DFT results

wurtzite CoO(0001) with 5.7 bridging OH per nm² (a model of cobalt's native oxide) versus amorphous SiO2 with 4.1 OH per nm², initial uptake of MoCl5 after the inhibitor butanethiol (100 Pa; a full layer wherever it stays), precursor pressure of 10 Pa | transition-state theory on r2SCAN+rVV10 (no better than guessing on published processes) (remark: this method missed its lab check on sticking probabilities; first steps on ideal surfaces, not a film's selectivity; one patch of a glass that a learned potential made; the limits are for a further step that takes 1 s or no time; the slab has a lower form; this approach missed its lab check on selectivity; uptake on SiO2 may be too low; uptake on oxidised Co is rough) | lower bound of log10 of the oxidized-Co-to-SiO₂ uptake-rate ratio at 250 °C: -17.4 | lower bound of log10 of the oxidized-Co-to-SiO₂ uptake-rate ratio at 400 °C: -13.5 | lower bound of log10 of the oxidized-Co-to-SiO₂ uptake-rate ratio at 550 °C: -12.5 | upper bound of the log10 uptake-rate ratio of oxidised Co to SiO₂ at 250 °C: -14.3 | upper bound of the log10 uptake-rate ratio of oxidised Co to SiO₂ at 400 °C: -11.1 | upper bound of the log10 uptake-rate ratio of oxidised Co to SiO₂ at 550 °C: -9.0